Computed values

HSE06 run on TlLaMgWO6 (P21/m) finished: magnetic moment per atom = 0.0 Bohr magnetons per atom
r2SCAN run on Al1 Co2 Cr1 (Fm-3m, cubic) finished: magnetic moment per atom = 0.8 Bohr magnetons per atom [measured: saturation moment per atom 0.388 μB (at 4.2 or 5 K)]